Calculated properties

gaseous InFBr2, name: dibromofluoroindium
functional: binary-encounter-Bethe (BEB) theory on G0W0 levels//ωB97X-D3(BJ)
remark: not checked against measurements
total electron-impact ionization cross section at 12 eV: 0.244 Å²
total electron-impact ionization cross section at 15 eV: 2.03 Å²
total electron-impact ionization cross section at 20 eV: 5.02 Å²
total electron-impact ionization cross section at 30 eV: 8.78 Å²
total electron-impact ionization cross section at 50 eV: 12.0 Å²
total electron-impact ionization cross section at 70 eV: 12.7 Å²

gaseous W(iPr)F5, name: pentafluoro(isopropyl)tungsten
functional: binary-encounter-Bethe (BEB) theory on G0W0 levels//ωB97X-D3(BJ)
remark: not checked against measurements
total electron-impact ionization cross section at 12 eV: 0.101 Å²
total electron-impact ionization cross section at 15 eV: 0.698 Å²
total electron-impact ionization cross section at 20 eV: 3.83 Å²
total electron-impact ionization cross section at 30 eV: 9.66 Å²
total electron-impact ionization cross section at 50 eV: 15.4 Å²
total electron-impact ionization cross section at 70 eV: 17.5 Å²

gaseous IrO2F2, name: difluorodioxoiridium
functional: binary-encounter-Bethe (BEB) theory on G0W0 levels//ωB97X-D3(BJ)
remark: not checked against measurements
total electron-impact ionization cross section at 12 eV: 0.0578 Å²
total electron-impact ionization cross section at 15 eV: 0.411 Å²
total electron-impact ionization cross section at 20 eV: 2.04 Å²
total electron-impact ionization cross section at 30 eV: 5.13 Å²
total electron-impact ionization cross section at 50 eV: 8.32 Å²
total electron-impact ionization cross section at 70 eV: 9.54 Å²

gaseous SbOBr, name: bromooxoantimony
functional: binary-encounter-Bethe (BEB) theory on G0W0 levels//ωB97X-D3(BJ)
remark: not checked against measurements
total electron-impact ionization cross section at 12 eV: 0.479 Å²
total electron-impact ionization cross section at 15 eV: 2.13 Å²
total electron-impact ionization cross section at 20 eV: 4.57 Å²
total electron-impact ionization cross section at 30 eV: 7.64 Å²
total electron-impact ionization cross section at 50 eV: 9.89 Å²
total electron-impact ionization cross section at 70 eV: 10.2 Å²

gaseous SnCl(NH2)3, name: triamidochlorotin
functional: binary-encounter-Bethe (BEB) theory on G0W0 levels//ωB97X-D3(BJ)
remark: not checked against measurements
total electron-impact ionization cross section at 12 eV: 0.629 Å²
total electron-impact ionization cross section at 15 eV: 2.52 Å²
total electron-impact ionization cross section at 20 eV: 6.00 Å²
total electron-impact ionization cross section at 30 eV: 10.8 Å²
total electron-impact ionization cross section at 50 eV: 14.7 Å²
total electron-impact ionization cross section at 70 eV: 15.5 Å²

gaseous CrO2(OH)2, name: dihydroxodioxochromium
functional: binary-encounter-Bethe (BEB) theory on G0W0 levels//ωB97X-D3(BJ)
remark: not checked against measurements
total electron-impact ionization cross section at 12 eV: 0.00216 Å²
total electron-impact ionization cross section at 15 eV: 0.625 Å²
total electron-impact ionization cross section at 20 eV: 2.57 Å²
total electron-impact ionization cross section at 30 eV: 5.61 Å²
total electron-impact ionization cross section at 50 eV: 8.71 Å²
total electron-impact ionization cross section at 70 eV: 9.85 Å²

gaseous TiCl3(OEt), name: trichloro(ethoxo)titanium
functional: binary-encounter-Bethe (BEB) theory on G0W0 levels//ωB97X-D3(BJ)
remark: not checked against measurements
total electron-impact ionization cross section at 12 eV: 0.176 Å²
total electron-impact ionization cross section at 15 eV: 2.55 Å²
total electron-impact ionization cross section at 20 eV: 7.40 Å²
total electron-impact ionization cross section at 30 eV: 14.1 Å²
total electron-impact ionization cross section at 50 eV: 19.6 Å²
total electron-impact ionization cross section at 70 eV: 20.8 Å²

gaseous CuF(OH), name: fluoro(hydroxo)copper
functional: binary-encounter-Bethe (BEB) theory on Hartree-Fock orbitals with an ωB97M-V threshold
remark: not checked against measurements
total electron-impact ionization cross section at 12 eV: 0.0273 Å²

gaseous Si(CH2tBu)(OMe)3, name: trimethoxy(neopentyl)silane
functional: binary-encounter-Bethe (BEB) theory on G0W0 levels//ωB97X-D3(BJ)
remark: not checked against measurements
total electron-impact ionization cross section at 12 eV: 0.539 Å²
total electron-impact ionization cross section at 15 eV: 3.33 Å²
total electron-impact ionization cross section at 20 eV: 10.2 Å²
total electron-impact ionization cross section at 30 eV: 20.7 Å²
total electron-impact ionization cross section at 50 eV: 29.6 Å²
total electron-impact ionization cross section at 70 eV: 31.8 Å²

gaseous InF3(thf), name: trifluoro(tetrahydrofuran)indium
functional: binary-encounter-Bethe (BEB) theory on G0W0 levels//ωB97X-D3(BJ)
remark: not checked against measurements
total electron-impact ionization cross section at 12 eV: 0.00484 Å²
total electron-impact ionization cross section at 15 eV: 0.866 Å²
total electron-impact ionization cross section at 20 eV: 4.20 Å²
total electron-impact ionization cross section at 30 eV: 10.1 Å²
total electron-impact ionization cross section at 50 eV: 16.2 Å²
total electron-impact ionization cross section at 70 eV: 18.3 Å²

gaseous CrO2, name: chromium dioxide
functional: binary-encounter-Bethe (BEB) theory on G0W0 levels//ωB97X-D3(BJ)
remark: not checked against measurements
total electron-impact ionization cross section at 12 eV: 0.179 Å²
total electron-impact ionization cross section at 15 eV: 0.986 Å²
total electron-impact ionization cross section at 20 eV: 2.45 Å²
total electron-impact ionization cross section at 30 eV: 4.41 Å²
total electron-impact ionization cross section at 50 eV: 6.27 Å²
total electron-impact ionization cross section at 70 eV: 6.94 Å²

gaseous SnEtCl3, name: trichloro(ethyl)tin
functional: binary-encounter-Bethe (BEB) theory on G0W0 levels//ωB97X-D3(BJ)
remark: not checked against measurements
total electron-impact ionization cross section at 12 eV: 0.149 Å²
total electron-impact ionization cross section at 15 eV: 2.50 Å²
total electron-impact ionization cross section at 20 eV: 7.31 Å²
total electron-impact ionization cross section at 30 eV: 13.8 Å²
total electron-impact ionization cross section at 50 eV: 18.7 Å²
total electron-impact ionization cross section at 70 eV: 19.5 Å²